Calculated properties

We ran transition-state theory on ωB97M-V//r2SCAN+rVV10 on the reaction O-H* + Hf(MeCp)2Me(OMe) → O-Hf(MeCp)2(OMe)* + CH4 (Hf(MeCp)2Me(OMe) = methoxo(methyl)bis(methylcyclopentadienyl)hafnium) at a full inhibitor layer of aniline (bound by aniline + OH* → C6H6N* + H2O; 4.2 per nm²), less one molecule per cell, on amorphous HfO2 with 6.7 OH per nm² (1.19 nm² cell, gas at 10 Pa) (remark: not checked against measurements; a surface atom is drawn up, over an unknown barrier; an unconfirmed saddle; one patch of a glass that a learned potential made; with estimated vibrations) and found that its common logarithm of the forward reaction rate coefficient (per second, from the adsorbed state) at 250 °C is -14.2.
We ran transition-state theory on HSE06-D3(BJ)//r2SCAN+rVV10 on the reaction [C2H3O2]* + Ta(NMe2)5 → NMe2* + [C2H3O2]Ta(NMe2)4 (Ta(NMe2)5 = pentakis(dimethylamido)tantalum) at a full inhibitor layer of acetic acid (bound by AcOH + OH* → C2H3O2* + H2O; 3.4 per nm²), less one molecule per cell, on amorphous SiO2 with 4.1 OH per nm² (1.45 nm² cell, gas at 10 Pa) (remark: not checked against measurements; an unconfirmed saddle; one patch of a glass that a learned potential made; the slab has a lower form; with estimated vibrations) and found that its common logarithm of the forward reaction rate coefficient (per second, from the adsorbed state) at 250 °C is -2.8.
When the reaction Hf(NEtMe)4 → Hf(NEtMe)3* + NEtMe* (Hf(NEtMe)4 = tetrakis(ethylmethylamido)hafnium) at a full inhibitor layer of pyridine (bound by pyridine → C5H4N* + ½ H2; 4.7 per nm²) on clean Cu(111) surface (1.48 nm² cell, gas at 10 Pa) is calculated with transition-state theory on rev-vdW-DF2//r2SCAN+rVV10 (remark: not checked against measurements; a surface atom is drawn up, over an unknown barrier; from a constrained structure, not a true saddle; with estimated vibrations), the common logarithm of the forward reaction rate coefficient (per second, from the adsorbed state) at 250 °C is -22.4.
We ran transition-state theory on optB88-vdW//r2SCAN+rVV10 on the reaction [C5H7O2]* + Hf(OiPr)4 → OiPr* + [C5H7O2]Hf(OiPr)3 (Hf(OiPr)4 = tetraisopropoxohafnium) at a full inhibitor layer of acetylacetone (enol) (bound by Hacac + NH2* → C5H7O2* + NH3; 3.4 per nm²) on a-Si3N4 with an areal density of 4.3 per nm² for NH2 and 4.3 per nm² for NH (1.16 nm² cell, gas at 10 Pa) (remark: not checked against measurements; crowded by its periodic images; from a constrained structure, not a true saddle; its edge-sharing tetrahedra may be unusually reactive; one patch of a glass that a learned potential made; the slab has a lower form; with estimated vibrations) and found that its common logarithm of the forward reaction rate coefficient (per second, from the adsorbed state) at 250 °C is -42.0.
When the reaction SiMe2(nOct)(NMe2) → SiMe2(nOct)* + NMe2* (SiMe2(nOct)(NMe2) = (dimethylamino)dimethyl(octyl)silane) on amorphous Al2O3 with 7.2 OH per nm² (2.22 nm² cell, gas at 10 Pa) is calculated with transition-state theory on optB88-vdW//r2SCAN+rVV10 (remark: r2SCAN+rVV10 missed its lab check on sticking probabilities; a lower path may exist; crowded by its periodic images; one patch of a glass that a learned potential made; the slab has a lower form; with estimated vibrations), the common logarithm of the forward reaction rate coefficient (per second, from the adsorbed state) at 250 °C is -6.5.
We ran transition-state theory on rev-vdW-DF2//r2SCAN+rVV10 on the reaction Hf(OtBu)4 → C16H35HfO4* + H* (by C-H scission; Hf(OtBu)4 = tetrakis(tert-butoxo)hafnium) at a full inhibitor layer of butylphosphonic acid (bound by BuPO3H2 → PC4H10O3* + ½ H2; 5.4 per nm²) on clean W(110) surface (1.48 nm² cell, gas at 10 Pa) (remark: not checked against measurements; a surface atom is drawn up, over an unknown barrier; from a constrained structure, not a true saddle; with estimated vibrations) and found that its common logarithm of the forward reaction rate coefficient (per second, from the adsorbed state) at 250 °C is -67.8.
When the reaction [C6H17N2Si]* + Ru(tmm)(CO)3 → [C6H17N2Si]Ru(tmm)(CO)2* + CO (Ru(tmm)(CO)3 = tricarbonyl(trimethylenemethane)ruthenium) at a full inhibitor layer of bis(dimethylamino)dimethylsilane (bound by SiMe2(NMe2)2 → SiC6H17N2* + ½ H2; 1.9 per nm²) on bare Ru(0001) (1.57 nm² cell, gas at 10 Pa) is calculated with transition-state theory on rev-vdW-DF2//r2SCAN+rVV10 (remark: not checked against measurements; an unconfirmed saddle; with estimated vibrations), the common logarithm of the forward reaction rate coefficient (per second, from the adsorbed state) at 250 °C is -5.0.